According to DFT-r2SCAN, Sn3InAu3 (space group R-3, #148) has a plasma frequency of 4.80 eV, a rms Fermi velocity of 7.53 ×10⁵ m/s, a resistivity times mean free path of 17.3 ×10⁻¹⁶ Ω m², a lowest plasma frequency of 4.78 eV, a highest plasma frequency of 4.84 eV and a resistivity times mean free path along best axis of 17.1 ×10⁻¹⁶ Ω m².
According to DFT-r2SCAN, Cu2VNbGe4 (space group P4mm, #99) has a plasma frequency of 1.37 eV, a rms Fermi velocity of 2.18 ×10⁵ m/s, a resistivity times mean free path of 65.3 ×10⁻¹⁶ Ω m², a lowest plasma frequency of 1.25 eV, a highest plasma frequency of 1.43 eV and a resistivity times mean free path along best axis of 59.5 ×10⁻¹⁶ Ω m².